Computed values

Calculations on the 151Eu Mössbauer resonance in europium yttrium telluride (EuY2Te4) (space group P2/m, no. 10) with r2SCAN+rVV10 yield an isomer shift (IS) at the Eu site relative to EuF3 of -11.6 mm/s, a Eu quadrupole interaction eQV_zz of -5.87 mm/s, an electric field gradient V_zz at Eu of -4.67 ×10²¹ V/m² and a quadrupole asymmetry parameter for europium of 0.27. Calculations on the 151Eu Mössbauer resonance in europium yttrium gold telluride (EuYAuTe3) (space group Cmcm, no. 63) with r2SCAN+rVV10 yield an isomer shift (IS) at the Eu site relative to EuF3 of -13.2 mm/s, a Eu quadrupole interaction eQV_zz of -5.92 mm/s, an electric field gradient V_zz at Eu of -4.71 ×10²¹ V/m² and a quadrupole asymmetry parameter for europium of 0.13. With DFT-r2SCAN, we obtain for the 151Eu Mössbauer resonance in europium chromium fluoride (EuCrF5) (space group P2_1/c, no. 14) an isomer shift (IS) at the Eu site relative to EuF3 of -10.3 mm/s. With DFT-r2SCAN, we obtain for the 151Eu Mössbauer resonance in lanthanum europium palladium phosphide (LaEuPd4P4) (space group P4/mmm, no. 123) an isomer shift (IS) at the Eu site relative to EuF3 of -8.7 mm/s, a Eu quadrupole interaction eQV_zz of -3.52 mm/s, an electric field gradient V_zz at Eu of -2.80 ×10²¹ V/m² and a quadrupole asymmetry parameter for europium of 0.12. With DFT-r2SCAN, we obtain for the 151Eu Mössbauer resonance in europium oxysulfate (Eu2O2(SO4)) (space group C2/c, no. 15) an isomer shift (IS) at the Eu site relative to EuF3 of 0.7 mm/s. With DFT-r2SCAN, we obtain for the 151Eu Mössbauer resonance in europium ruthenium antimonide (EuRu4Sb12) (space group Im-3, no. 204) an isomer shift (IS) at the Eu site relative to EuF3 of -12.3 mm/s and a Eu quadrupole interaction eQV_zz of 0.00 mm/s. With DFT-r2SCAN, we obtain for the 151Eu Mössbauer spectrum of EuGdCuS3 (space group Cmcm) an isomer shift (IS) at the Eu site relative to EuF3 of -12.5 mm/s, a Eu quadrupole interaction eQV_zz of -8.29 mm/s, an electric field gradient V_zz at Eu of -6.59 ×10²¹ V/m² and a quadrupole asymmetry parameter for europium of 0.76.